rSCAN run on Ti₃Ta₂Zn (space group Cmmm, orthorhombic) (remark: doubtful: it includes the strain energy of another functional's geometry) finished: E_f = 0.0 eV/atom